Simulation summary

With HSE06, we obtain for an O–In defect pair (O_i–In_Si) in diamond cubic silicon (charge 0, spin 1/2, about Cs symmetry, nucleus: Si with 3 Si at 2.32 to 2.35 Å and 1 In at 2.53 Å, 3.79 Å from the atom with the most spin) a Voronoi spin population of the atom of 0.131 electrons, a l = 0 projected spin population in the atom's PAW sphere of 0.006 electrons, a site-projected net spin of p character (PAW sphere) of 0.051 electrons and an integrated d spin density inside the atomic PAW sphere of 0.002 electrons.
With DD-PBE0 on HSE06 geometries, we obtain for a C–Al defect pair (C_i–Al_Si) in 4H-silicon carbide (4H polytype, charge 0, spin 1/2, on the quasi-cubic site of Si, about Cs symmetry, nucleus: Si with 4 C at 1.80 to 1.86 Å, 1.8 Å from the atom with the most spin, mean of 2 alike) a Voronoi spin population of the atom of 0.052 electrons.
With r²SCAN on HSE06 geometries, we obtain for Cr on Si's site in α-quartz SiO2 (space group P3221) (charge -2, spin 2, about C2 symmetry, nucleus: Si with 4 O at 1.55 to 1.65 Å, 3.12 Å from the atom with the most spin, mean of 2 alike) a Voronoi spin population of the atom of 0.006 electrons.
With r²SCAN on HSE06 geometries, we obtain for a Na-for-Hf substitution (NaHf) in monoclinic hafnium oxide (charge -2, spin 1/2, about C1 symmetry, nucleus: Hf with 7 O at 2.04 to 2.26 Å, 4.01 Å from the atom with the most spin) (remark: this charge is never the stable one) a Voronoi spin population of the atom of 0.007 electrons.
With HSE06, we obtain for a vacancy–Ti defect pair (VN–TiSi) in β-silicon nitride (charge -2, spin 1/2, on the N site with 3 Si at a mean 1.74 Å, about Cs symmetry, nucleus: Si with 4 N at 1.67 to 1.76 Å, 3.2 Å from the atom with the most spin, mean of 2 alike) a Voronoi spin population of the atom of 0.001 electrons and a l = 0 projected spin population in the atom's PAW sphere of 0.001 electrons.